Be4CdS3Se2 (space group R3m) | HSE03 | theoretical band gap 2.93 eV
AlInP2 (space group P-4m2), -3% uniaxial strain along [001], other dimensions held | PBEsol | theoretical band gap 1.54 eV [expt.: Al0.5In0.5P (alloy, F-43m): smallest direct gap 2.61 eV (film, 6e+17 carriers per cm³, p-type cladding layer in laser structure, photoreflectance)]
AlTi2N3 (space group P6_3mc), on the lattice of In2AlN3 | PBE | lowest optical phonon at the zone centre (negative if imaginary) 81.98 cm⁻¹
Zr3CN2 (space group Immm), -2% uniaxial strain along [001] | CHGNet 0.3.0 (machine-learned potential) | energy relative to the unstrained cell 2.862 meV/atom | uniaxial stress, positive in tension -3.767 GPa